TaC (Fm-3m), dissolved Ga, rich limits set by the pure elements or spontaneous vacancies, ignoring other compounds; PBEsol on r²SCAN geometries (remark: the same calculation in r2SCAN missed its lab check); equilibrium activation energy for diffusion by the C vacancy mechanism, relative to its most stable site (Ta-rich limit) 4.29 eV; Q (V_C mechanism, equilibrium, C-rich, from the most stable site) 5.57 eV
molybdenum monocarbide (MoC) (P-6m2, no. 187), solute Ag atoms, Δμ_i ≤ 0 and vacancy E_f ≥ 0 as the only bounds on the rich limits, no limits from other compounds; r²SCAN (remark: this method missed its lab check; this route is in doubt); equilibrium activation energy for diffusion by the C vacancy mechanism, relative to its most stable site (Mo-rich limit) 7.16 eV; Q (V_C mechanism, equilibrium, C-rich, from the most stable site) 8.45 eV
TiC (Fm-3m), dissolved Pd, rich limits set by the pure elements or spontaneous vacancies, ignoring other compounds; PBEsol on r²SCAN geometries (remark: the same calculation in r2SCAN missed its lab check); equilibrium activation energy for diffusion by the C vacancy mechanism, relative to its most stable site (Ti-rich limit) 2.59 eV; Q (V_C mechanism, equilibrium, C-rich, from the most stable site) 4.60 eV
hafnium(IV) carbide (HfC) (Fm-3m, no. 225), solute Pd atoms, Δμ_i ≤ 0 and vacancy E_f ≥ 0 as the only bounds on the rich limits, no limits from other compounds; optB86b-vdW on r²SCAN geometries (remark: the same calculation in r2SCAN missed its lab check); equilibrium activation energy for diffusion by the C vacancy mechanism, relative to its most stable site (Hf-rich limit) 3.44 eV; Q (V_C mechanism, equilibrium, C-rich, from the most stable site) 5.57 eV